Within a mean-field microkinetic model on rev-vdW-DF2 (worse than guessing on published processes), thermal ALD of TiSi2 on Si/Ti-terminated C54-TiSi2(131) (axes a < b < c) from TiI4, then SiCl4, then H2 (doses: 10 Pa for 2 s then 100 Pa for 10 s then 100 Pa for 10 s, with 5 s purges) (remark: this model missed its lab check; some by-products' volatility is assumed; whether it grows is reversed if a metal atom can join or leave the film with one halogen; no growth of TiSi2; that may be false, as this functional puts deposition too far uphill) is found to have a net Si GPC at 100 °C of 0.00 atoms/nm², a net Ti GPC at 100 °C of 0.00 atoms/nm², a net Si GPC at 200 °C of 0.00 atoms/nm², a net Ti GPC at 200 °C of 0.00 atoms/nm², a net Si GPC at 300 °C of 0.083 atoms/nm² and a net Ti GPC at 300 °C of 0.072 atoms/nm².

Within a mean-field microkinetic model on rev-vdW-DF2 (worse than guessing on published processes), thermal ALD of ZrSi2 on Si-terminated ZrSi2(021) (axes c < a < b) from Zr(CH3)2Cp2, then Si2H6 (doses: 10 Pa for 2 s then 100 Pa for 10 s, with 5 s purges) (remark: this model missed its lab check; the model has no sink for the precursor's carbon, so any that stays limits growth; no growth of ZrSi2, with solid SiC favoured; that may be false, as this functional puts deposition too far uphill) is found to have a net Si GPC at 400 °C of 0.0061 atoms/nm² and a net Zr GPC at 400 °C of 0.00 atoms/nm².